DFT results

With HSE06+D3(BJ), we obtain for neutral V_{S} (site 5 of 6) in Ta3WS6Te2 in P1 (24-site supercell, all Δμ = 0 relative to the elemental phases) (remark: doubtful: it includes the strain energy of another functional's geometry) a formation energy of 4.3 eV.
With BEEF-vdW, we obtain for neutral V_{Sc} (8-fold site) in Sc4IrCu2Zn in R-3m (32-site supercell, all Δμ = 0 relative to the elemental phases) (remark: doubtful: it includes the strain energy of another functional's geometry) a formation energy of 2.3 eV.
With HSE06 hybrid DFT, we obtain for neutral V_{Rh} in TaRh2Ni in P4/mmm (32-site supercell, all Δμ = 0 relative to the elemental phases) (remark: doubtful: it includes the strain energy of another functional's geometry) a formation energy of 2.6 eV.
With r2SCAN meta-GGA, we obtain for neutral V_{Zn} (site 1 of 3) in Ba4PdZn3 in Pmm2 (32-site supercell, all Δμ = 0 relative to the elemental phases) a formation energy of 0.6 eV.
With vdW-DF3-opt2, we obtain for neutral V_{Hf} (13-fold site) in Hf6RuAl2 in P-62m (27-site supercell, all Δμ = 0 relative to the elemental phases) (remark: doubtful: it includes the strain energy of another functional's geometry) a formation energy of 3.0 eV.
With SevenNet-l3i5 (machine-learned potential), we obtain for a neutral La vacancy in CaLaPTe in R3m (28-atom cell, from the pure elements) a formation energy of 5.4 eV.
Calculations on neutral V_{Al} (5-fold site) in LaAg2Al2 in P4/nmm (40-site supercell, all Δμ = 0 relative to the elemental phases) with r2SCAN meta-GGA yield a formation energy of 1.5 eV.
Calculations on a neutral Al-on-Mo antisite (next to 12 Al) in Mo2RuAl5 in P4/mmm (32-atom cell, from the pure elements) with DFT (PBEsol) yield a formation energy of 0.8 eV.